1. MgAl2SnO6 in P-3m1, no. 164, biaxially strained by -3% in the (0001) plane: vdW-DF2 strain energy 21.15 meV/atom, direction-averaged in-plane stress σip (positive for tension) -9.744 GPa
2. MnFe2Ni9 in P-3m1, no. 164, biaxially strained by -1.5% in the (0001) plane: MEAM (force field) strain energy 5.902 meV/atom, direction-averaged in-plane stress σip (positive for tension) -5.823 GPa
3. MnFe in P4/mmm, no. 123, biaxially strained by -1.5% in the (100) plane: PET-OMat-S (machine-learned potential) strain energy 5.367 meV/atom, direction-averaged in-plane stress σip (positive for tension) -5.293 GPa
4. Si5GeN8 in Pm, no. 6, under biaxial strain of +1.5% in the (001) plane, other dimensions fixed: SevenNet-l3i5+D3(BJ) (machine-learned potential) strain energy 7.512 meV/atom, direction-averaged in-plane stress σip (positive for tension) 7.280 GPa
5. Cd3Mg4O7 in Imm2, no. 44, under uniaxial strain of +1% in the [010] direction: PET-OMat-S (machine-learned potential) strain energy 0.399 meV/atom, uniaxial stress (+ tensile, − compressive) 0.920 GPa
6. alpha-AuO2F6, biaxially strained by +3% in the (001) plane: r²SCAN+D3(BJ) strain energy 1.218 meV/atom, direction-averaged in-plane stress σip (positive for tension) 0.961 GPa
7. Ni2AuSn in Cmcm, -1.2% biaxial strain in the (001) plane: PET-MAD-S 1.6 (machine-learned potential) strain energy 2.893 meV/atom, direction-averaged in-plane stress σip (positive for tension) -2.812 GPa
8. Bi2S3, sheet, -1% biaxial strain in its plane: PBEsol+D3(BJ) strain energy 1.462 meV/atom, mean in-plane 2D stress (positive = tensile) -0.684 N/m
9. Si2N2O in Cmc21, +3% biaxial strain in the (010) plane, other dimensions held: PET-OMat-S+D3(BJ) (machine-learned potential) strain energy 22.69 meV/atom, direction-averaged in-plane stress σip (positive for tension) 10.26 GPa
10. zinc metasilicate in C2/m, no. 12, biaxially strained by -1.6% in the (010) plane: DFT (PBE) strain energy 6.392 meV/atom, direction-averaged in-plane stress σip (positive for tension) -6.384 GPa
11. rutile (titanium(IV) oxide), under biaxial strain of +1.5% in the (001) plane, other dimensions fixed: SevenNet-l3i5 (machine-learned potential) strain energy 6.257 meV/atom, direction-averaged in-plane stress σip (positive for tension) 5.984 GPa
12. FePt2Ni in Cmmm, no. 65, under biaxial strain of +2% in the (001) plane, other dimensions fixed: EAM (force field) strain energy 14.01 meV/atom, direction-averaged in-plane stress σip (positive for tension) 8.532 GPa
13. boron nitride in Fmm2, no. 42, under uniaxial strain of -1.2% in the [100] direction: HSE06 hybrid DFT (remark: doubtful: it includes the strain energy of another functional's geometry) strain energy -0.051 meV/atom
14. IrPtGeSi in Pm, no. 6, biaxially strained by -1.5% in the (001) plane: PET-OMAD-S (machine-learned potential) strain energy 6.523 meV/atom, direction-averaged in-plane stress σip (positive for tension) -4.758 GPa
15. PtPdAu6 in P4/mmm, -1.2% biaxial strain in the (001) plane: MACE-MPA-0 (machine-learned potential) strain energy 1.721 meV/atom, direction-averaged in-plane stress σip (positive for tension) -1.374 GPa
16. Pd3Cu in Cmmm, no. 65, biaxially strained by -0.8% in the (001) plane: DFT (PBEsol) (remark: doubtful) strain energy 1.903 meV/atom